With PET-MAD (a learned potential), we obtain for silicon moving by the Si(0)-Si(3+)-O route at the boundary of SiO2 with (001)-oriented silicon (entry 1 of model A, Si-Si length 2.39 Å, Si-O-Si angle 118 deg) an E_form vs. the atom in crystalline Si of 3.55 eV and a migration barrier of 1.15 eV.